* ordered W₀.₇₅Mo₀.₂₅Se₁.₅Te₀.₅ (P3m1, no. 156), -1.5% equibiaxial strain in (0001): DFT-LDA me* 0.46 m_0